Calculated properties

DFT-r2SCAN gives AcLaSeTe3Tl2 [Pm] a mean atomic volume of 38.2 Å^3/atom. SevenNet-l3i5 (machine-learned potential) gives Ag6AlIn [P4/mmm] a mean atomic volume of 18.2 Å^3/atom. PET-OMAD-S+D3(BJ) (machine-learned potential) predicts that SrBi2O4 [C2/m] (at 2 GPa) has a mean atomic volume of 15.9 Å^3/atom. DFT-PBEsol gives As4SiSnZn2 [Ama2] a mean atomic volume of 23.3 Å^3/atom.